Q: What does DFT (r2SCAN) give for BaPbO3 in Imma (+1% uniaxial strain along [100])?
A: The strain energy is 0.681 meV per atom and the σ (uniaxial, tension positive) is 1.631 GPa.

Task: estimate the PET-MAD-S 1.6 (machine-learned potential) result for Hf2Ti3C5 in R-3m (+1% biaxial strain in the (0001) plane, other dimensions held).
Answer: strain energy 3.957 meV per atom and half-trace of the in-plane stress tensor (compression negative) 5.588 GPa

Q: What does DFT-PBEsol give for Mg3ZnS3Se in Pmm2 (-3% biaxial strain in the (001) plane)?
A: The strain energy is 7.683 meV per atom and the half-trace of the in-plane stress tensor (compression negative) is -1.851 GPa.

Q: What does DFT-PBEsol give for GeSi2N4 in Pm (under uniaxial strain of +3% in the [010] direction) (remark: doubtful)?
A: The strain energy is 13.00 meV per atom.

Q: What does DFT-PBEsol give for HfZrGe2O8 in I-4 (+0.75% biaxial strain in the (001) plane)?
A: The strain energy is 1.565 meV per atom and the half-trace of the in-plane stress tensor (compression negative) is 3.489 GPa.

Q: What does HSE06+D3(BJ) give for a free-standing 2D crystal of Sb2Se2Te (under an in-plane biaxial strain of +1.5%) (remark: doubtful: it includes the strain energy of another functional's geometry)?
A: The strain energy is 9.798 meV per atom.

Task: estimate the MACE-MPA-0 (machine-learned potential) result for Hf2Ni3Si4 in Cmce (+2% equibiaxial strain in (001)).
Answer: strain energy 10.31 meV per atom and half-trace of the in-plane stress tensor (compression negative) 5.886 GPa

Task: estimate the PET-OMAD-S (machine-learned potential) result for hexagonal Na3Sb in P6_3/mmc (+1.5% biaxial strain in (0001), no Poisson relaxation).
Answer: strain energy 2.148 meV per atom and half-trace of the in-plane stress tensor (compression negative) 0.767 GPa